Formula, Symmetry, System, Theory, Remark, Isotropic part of the ²⁹Si hyperfine tensor [MHz], ²⁹Si anisotropic hyperfine parameter b (with A∥ = a + 2b) [MHz]
Si, -, "tantalum interstitial defect, charge 0, spin 1/2, about C3v symmetry, nucleus: Si with 4 Si at 2.34 to 2.35 Å, 4.53 Å from the atom with the most spin, mean of 3 alike", r2SCAN on HSE06 geometries, sensitive to the k-mesh; the isotropic part lacks core polarization, -17.1, -0.51
4H-CSi, -, "silicon vacancy defect adjacent to an oxygen interstitial defect, 4H polytype, charge +1, spin 1/2, on the hexagonal site of Si, about Cs symmetry, nucleus: Si with 4 C at 1.84 to 1.89 Å, 1.84 Å from the atom with the most spin, mean of 3 alike", r2SCAN on HSE06 geometries, "a lower, rearranged state exists; the isotropic part lacks core polarization", 31.9, 0.64
N2OSi2, Cmc21, "oxygen vacancy defect adjacent to a hydrogen interstitial defect, charge -2, spin 1/2, about C1 symmetry, nucleus: Si with 1 O at 1.65 Å and 3 N at 1.69 to 1.76 Å, 3.4 Å from the atom with the most spin", HSE, the isotropic part lacks core polarization, -40.1, -1.35
β-Si3N4, P63/m, "B on Si's site next to C on N's site, charge +1, spin 1/2, on the N site with 3 Si at a mean 1.73 Å, about C1 symmetry, nucleus: Si with 4 N at 1.71 to 1.91 Å, 2.81 Å from the atom with the most spin", HSE, the isotropic part lacks core polarization, -55.6, -3.81
alpha-quartz SiO2, P3221, "interstitial Fe, charge +1, spin 3/2, about C2 symmetry, nucleus: Si with 4 O at 1.59 to 1.65 Å, 2.73 Å from the atom with the most spin", HSE, the isotropic part lacks core polarization, 1.68, -0.73